Simulation summary

crystal	theory	remark	thermochemical threshold energy at 0 K [eV]
Cl⁻ + SeO₂⁺ ion-pair channel of gas-phase SeO₂Cl under electron impact	PBE0-D3(BJ)//ωB97X-D3(BJ)	not checked against measurements	8.86